First-principles data

[DFT-LDA] Cu2B2STeSe2 [C2]: formation energy per atom = -0.13 eV/atom
[r²SCAN] MgBi2HfO6 [R3]: formation energy per atom = -2.34 eV/atom
[DFT-LDA] TiNbRu3Al intermetallic [Amm2] (remark: doubtful: it includes the strain energy of another functional's geometry): formation energy per atom = -0.63 eV/atom
[PBEsol+D3(BJ)] HgF2 (mercury difluoride) [Pnma]: formation energy per atom = -1.60 eV/atom; vs experiment: HgF2 (Fm-3m): formation enthalpy -405 kJ/mol (298 K)